{"compound": "reaction 5/2 Mo3Si(s) + Si2H6(g) → 3/2 Mo5Si3(s) + 3 H2(g)", "method": "rev-vdW-DF2", "remark": "not checked against measurements", "reaction energy (electronic) [eV]": -1.99, "reaction free energy at 200 °C with each gas at 1 bar [eV]": -3.00, "reaction free energy at 300 °C with each gas at 1 bar [eV]": -3.19, "reaction free energy at 400 °C with each gas at 1 bar [eV]": -3.38}
{"compound": "bare TiN(100) slab", "system": "(1-ethyl-1,4-cyclohexadiene)(ethylbenzene)ruthenium adsorbed, simulation cell cross-section 1.16 nm²", "method": "r2SCAN+rVV10", "remark": "not checked against measurements; a lower, reacted state exists; crowded by its periodic images", "energy of molecular adsorption, with negative values meaning bound [eV]": -1.24}
{"compound": "uncovered (110) face of molybdenum", "system": "C atom (bonded to H, 2 C and Ru; one of 4 alike) of intact adsorbed Ru(EtCp)2, adsorbate coverage of 0.89 per nm²", "method": "r2SCAN on r2SCAN+rVV10 geometries", "remark": "partly dissociated, with a bond stretched by over 18%", "atoms-in-molecules (AIM) charge on C in the ground state [e]": -0.12, "Q_Bader of C (final state, incl. core-hole charge) [e]": -1.25, "Bader electrons gained by the adsorbate upon core-hole creation (overestimates the charge transfer)": 0.88, "spread of initial-state C 1s binding-energy shifts over like sites (maximum minus minimum) [eV]": 0.15}
{"compound": "single N2 molecule on a free-standing h-BN monolayer with a pore formed by removing one six-membered ring and passivating each of the 6 edge atoms with one H", "system": "translocation transition state", "method": "HSE06-D3(BJ) on r2SCAN+rVV10 geometries", "calculated E_g at Γ (72-atom periodic sheet) [eV]": 4.66}